DFT results

| compound | system | functional | remark | result |
|---|---|---|---|---|
| amorphous InGaZnO₄ with a low mass density of 5.24 g cm⁻³ | O atom (neighbours Ga at 1.84 Å (which has 4 O), Ga at 1.89 Å (4 O), Zn at 2.01 Å (5 O); 2.53 Å from the defect) at an O vacancy holding one H (charge -1; as H on metal; the missing O was bonded to 2 In and 1 Ga; nearest metals In at 1.6 Å, In at 2.0 Å, In at 2.9 Å, In at 3.5 Å and Ga at 3.5 Å) | r²SCAN | such values missed their lab check; a learned potential made the glass; metals trap two of the electrons, and in HSE06 such forms are almost never as stable as charge +1 | ¹⁷O quadrupolar coupling constant C_Q 4.70 MHz; EFG asymmetry parameter η 0.42 |
| AlMe2Cl adsorbed on bare α-quartz SiO2(0001), closed by siloxane bridges | associative (non-dissociative) adsorption at 0.70 nm⁻² | RPA@PBEsol//r²SCAN+rVV10 | not checked against measurements; counts from the monomer, though the vapour can be largely dimers | binding energy to the surface (negative if bound) -0.40 eV |
| baddeleyite-type HfO₂ | defect pair of a substitutional titanium impurity at the hafnium site and an interstitial hydrogen atom (Ti_Hf–Hᵢ), charge 0, spin 1/2, about C1 symmetry, nucleus: Ti with 7 O at 2.08 to 2.20 Å and 1 H at 2.20 Å, part of the defect and with the most spin | HSE | transition-metal guests' couplings missed their lab check; much of the isotropic part may be the PAW potential's error; the orbital term is left out, and may be large | isotropic hyperfine parameter a for ⁴⁷Ti 44.8 MHz |